Calculated properties

r²SCAN with a full core hole gives an O atom (neighbours In at 2.05 Å (which has 5 O), In at 2.10 Å (5 O), In at 2.15 Å (5 O)) in amorphous InGaZnO4 (defect-free, quenched sample 4, 1 eV broadening, energy scale calibrated to ZnO's measured peak) (remark: such values missed their lab check; a learned potential made the glass) a position of the 5th of 5 absorption peaks at the O K edge of 543.8 eV.

LAK with a full core hole on r²SCAN geometries gives an O atom (neighbours Zn at 1.91 Å (which has 4 O), Zn at 1.93 Å (4 O), Zn at 1.95 Å (4 O)) in amorphous Ga-Zn oxide (Ga:Zn = 1:5) (defect-free, quenched sample 7, 1 eV broadening, energy scale calibrated to ZnO's measured peak) (remark: such values missed their lab check; a learned potential made the glass) a position of the 5th of 5 absorption peaks at the O K edge of 545.3 eV.

r²SCAN with half a core hole predicts that an O atom (neighbours Ga at 1.81 Å (which has 4 O), In at 2.09 Å (6 O), In at 2.13 Å (5 O)) in a-InGaO (In:Ga = 3:1) (melt-quench model no. 6, without defects, 1 eV smearing, energy calibration from the experimental ZnO peak position) (remark: such values missed their lab check; a learned potential made the glass) has a position of the 5th of 5 absorption peaks at the O K edge of 547.0 eV.

r²SCAN with a full core hole predicts that an O atom (neighbours Ga at 1.81 Å (which has 4 O), Zn at 1.92 Å (4 O), Zn at 1.97 Å (4 O); 2.63 Å from the defect) at an O vacancy (charge +2; the missing O was bonded to 2 Ga and 2 Zn; nearest metals Ga at 2.0 Å, Zn at 2.4 Å, Ga at 2.8 Å, Zn at 2.9 Å and Zn at 3.3 Å) in amorphous indium gallium zinc oxide with an atomic ratio of In:Ga:Zn = 1:4:1 (broadened by 1 eV, energy scale aligned to the experimental peak of ZnO) (remark: such values missed their lab check; a learned potential made the glass) has a position of the 5th of 6 absorption peaks at the O K edge of 542.5 eV and a position of the 6th of 6 absorption peaks at the O K edge of 545.7 eV.

r²SCAN with a full core hole predicts that an O atom (neighbours Ga at 1.76 Å (which has 4 O), Ga at 1.83 Å (5 O)) in amorphous Ga$_2$O$_3$ (a-Ga$_2$O$_3$) (melt-quench model no. 5, without defects, 1 eV smearing, energy calibration from the experimental ZnO peak position) (remark: such values missed their lab check; a learned potential made the glass) has a position of the 5th of 5 absorption peaks at the O K edge of 545.7 eV.